First-principles data

formula & symmetry & system & method & remark & result \\
\hline
Cs₃H₂F & P-3m1 & neutral H vacancy (V_H), 24-atom host supercell & r2SCAN meta-GGA & - & net spin magnetisation per cell 1 Bohr magnetons; largest single-site spin moment (m_max) 0.024 Bohr magnetons \\
rhombohedral bismuth triselenide & - & C substitutional on Se (C_Se) (3-fold site), C doping level: 4.76% & rVV10 & doubtful & net spin magnetisation per cell 0.477 Bohr magnetons; largest single-site spin moment (m_max) 0.484 Bohr magnetons \\
RuLaBa₂O₆ & P-1 & P substitutional on Ru (P_Ru), 1 out of 4 & GGA-PBEsol & not the ground state & net spin magnetisation per cell 9 Bohr magnetons; largest single-site spin moment (m_max) 1.651 Bohr magnetons \\
Al₂ScB₃N₆ & Cm & Ge substitutional on Al (Ge_Al) (site 2 of 2), 1 out of 6 & r2SCAN meta-GGA & - & net spin magnetisation per cell 1 Bohr magnetons; largest single-site spin moment (m_max) 0.187 Bohr magnetons \\
HgCu₂Br₃I & P1 & Se substitutional on I (Se_I), 1 out of 5 & DD-RSH-CAM & - & net spin magnetisation per cell 1 Bohr magnetons; largest single-site spin moment (m_max) 0.832 Bohr magnetons \\
Na₃MoCl₆ (sodium hexachloromolybdate(III)) & P-31c & neutral Na vacancy (V_Na) (site 2 of 2), 40-atom host supercell & r2SCAN+rVV10 & - & net spin magnetisation per cell 11 Bohr magnetons; largest single-site spin moment (m_max) 2.279 Bohr magnetons \\
Al₂In₄As₅Sb & P3m1 & neutral In-on-As antisite defect (In_As) (site 1 of 5), 36-atom host supercell & SCAN & doubtful: the moment doesn't fit the electron count, so bands are partly filled on this k-mesh & net spin magnetisation per cell 1.111 Bohr magnetons; largest single-site spin moment (m_max) 0.141 Bohr magnetons \\
Fr₂GeP₂ & Ibam & Nb substitutional on Ge (Nb_Ge), Nb doping level: 25% & SCAN & - & net spin magnetisation per cell 1 Bohr magnetons; largest single-site spin moment (m_max) 0.715 Bohr magnetons \\
Cu₂MgSiS₃Se & Cm & Cl substitutional on S (Cl_S) (site 1 of 2), 1 out of 15 & BEEF-vdW & - & net spin magnetisation per cell 0.999 Bohr magnetons; largest single-site spin moment (m_max) 0.243 Bohr magnetons \\
ordered InP₀.₇₅As₀.₁₂₅Sb₀.₁₂₅ & Amm2 & neutral In vacancy (V_In) (next to 1 As, 2 P and 1 Sb), 32-atom host supercell & PBEsol+D3 & doubtful & net spin magnetisation per cell 0.214 Bohr magnetons; largest single-site spin moment (m_max) 0.038 Bohr magnetons \\
double perovskite FeCa₂SbO₆ & - & neutral Sb-on-Fe antisite defect (Sb_Fe), 40-atom host supercell & GGA-PBEsol & not the ground state & net spin magnetisation per cell 13.07 Bohr magnetons; largest single-site spin moment (m_max) 3.611 Bohr magnetons \\
Sc2FePt & Fm-3m & neutral Fe vacancy, 32-atom cell & HSE06 hybrid DFT & doubtful & net spin magnetisation per cell 3.095 Bohr magnetons \\
AlGa₅As₂Sb₄ & Pmm2 & neutral As-on-Ga antisite defect (As_Ga) (site 1 of 5), 24-atom host supercell & GAM & - & net spin magnetisation per cell 0.000 Bohr magnetons; largest single-site spin moment (m_max) 0.000 Bohr magnetons \\
ordered In₀.₂₅Al₀.₇₅P₀.₇₅As₀.₂₅ & Pmm2 & neutral Al vacancy (V_Al) (site 3 of 3), 32-atom host supercell & DFT-LDA & doubtful & net spin magnetisation per cell 0.931 Bohr magnetons \\
zinc-blende beryllium selenide & F-43m & Rh substitutional on Be (Rh_Be), 1 out of 27 & DFT-LDA & doubtful: the moment doesn't fit the electron count, so bands are partly filled on this k-mesh & net spin magnetisation per cell 1.815 Bohr magnetons; largest single-site spin moment (m_max) 0.944 Bohr magnetons \\
AlCr₃Mn₂Se₈ & R-3m & I substitutional on Se (I_Se) (next to 3 Cr and 1 Mn), 1 out of 16 & AK13 & - & net spin magnetisation per cell 39 Bohr magnetons; largest single-site spin moment (m_max) 4.457 Bohr magnetons \\
Zn₃Mg₄O₇ & I4/mmm & Ag substitutional on Zn (Ag_Zn) (site 2 of 2), Ag doping level: 6.67% & SCAN+rVV10 & - & net spin magnetisation per cell 1 Bohr magnetons; largest single-site spin moment (m_max) 0.415 Bohr magnetons \\
CsMgBr₃ (cesium magnesium tribromide) & P6₃/mmc & neutral Mg vacancy (V_Mg), 30-atom host supercell & GAM & doubtful: the moment doesn't fit the electron count, so bands are partly filled on this k-mesh & net spin magnetisation per cell 1.75 Bohr magnetons; largest single-site spin moment (m_max) 0.144 Bohr magnetons \\
NpLi₄O₅ & I4/m & neutral Li vacancy (V_Li), 30-atom host supercell & PBEsol+U+D4 & - & net spin magnetisation per cell 2 Bohr magnetons; largest single-site spin moment (m_max) 0.973 Bohr magnetons \\
HFeO₂ & P1 & Co substitutional on Fe (Co_Fe) (site 2 of 2), 1 out of 16 & r2SCAN meta-GGA & - & net spin magnetisation per cell 1 Bohr magnetons; largest single-site spin moment (m_max) 3.949 Bohr magnetons \\
akimotoite (MgSiO3) & R-3 & Fe substituting for Si, 1 in 14 & r2SCAN meta-GGA & doubtful & net spin magnetisation per cell 4 Bohr magnetons; largest single-site spin moment (m_max) 3.356 Bohr magnetons \\
6H-SiC & P63mc & Ni substituting for Si (site 3 of 3), 1 in 24 & DFT-LDA & doubtful: the moment doesn't fit the electron count, so bands are partly filled on this k-mesh & net spin magnetisation per cell 0.867 Bohr magnetons; largest single-site spin moment (m_max) 0.407 Bohr magnetons \\
Co₁₂Hf₂Si₇ & P-6 & neutral Hf vacancy (V_Hf) (18-fold site), 42-atom host supercell & r2SCAN meta-GGA & doubtful: the moment doesn't fit the electron count, so bands are partly filled on this k-mesh & net spin magnetisation per cell 5.187 Bohr magnetons; largest single-site spin moment (m_max) 1.148 Bohr magnetons \\
ScBr₂I & C2/m & Zr substitutional on Sc (Zr_Sc), 1 out of 8 & r2SCAN+D3(BJ) & - & net spin magnetisation per cell 1 Bohr magnetons; largest single-site spin moment (m_max) 0.526 Bohr magnetons \\
NiTa2O6 & P42/mnm & Cr substituting for Ni, 12.5% Cr & r2SCAN meta-GGA & - & net spin magnetisation per cell 16 Bohr magnetons; largest single-site spin moment (m_max) 2.562 Bohr magnetons \\
FeCaTeO₆ & P312 & neutral interstitial O (Oᵢ), 27-atom host supercell & r2SCAN meta-GGA & - & net spin magnetisation per cell 8 Bohr magnetons; largest single-site spin moment (m_max) 1.875 Bohr magnetons \\
Nb₂Cu₃O₈ & P-1 & Ba substitutional on Nb (Ba_Nb), 1 out of 4 & r2SCAN meta-GGA & not the ground state; doubtful: two programs disagree under PBEsol & net spin magnetisation per cell 3 Bohr magnetons \\
Pd₁₄CrTe & P4/mmm & neutral Pd vacancy (V_Pd) (site 3 of 5), 32-atom host supercell & OFR2 & doubtful & net spin magnetisation per cell 2.037 Bohr magnetons \\
ScAl4N5 & I-4m2 & Sr substituting for Sc, 1 in 5 & r2SCAN meta-GGA & - & net spin magnetisation per cell 1 Bohr magnetons; largest single-site spin moment (m_max) 0.142 Bohr magnetons \\
SnHfMn₂O₆ & R3 & In substitutional on Mn (In_Mn) (6-fold site), 1 out of 8 & r2SCAN meta-GGA & doubtful: the moment doesn't fit the electron count, so bands are partly filled on this k-mesh & net spin magnetisation per cell 4.519 Bohr magnetons; largest single-site spin moment (m_max) 4.302 Bohr magnetons \\
VTi₂O₆ & P4₂/mnm & neutral vanadium vacancy (Vac_V), 36-atom host supercell & DFT-LDA & doubtful & net spin magnetisation per cell 0.000 Bohr magnetons; largest single-site spin moment (m_max) 0.000 Bohr magnetons \\
CaPbF₆ (calcium hexafluoroplumbate) & Fm-3m & In substitutional on Pb (In_Pb), 1 out of 4 & WC & - & net spin magnetisation per cell 1 Bohr magnetons; largest single-site spin moment (m_max) 0.143 Bohr magnetons \\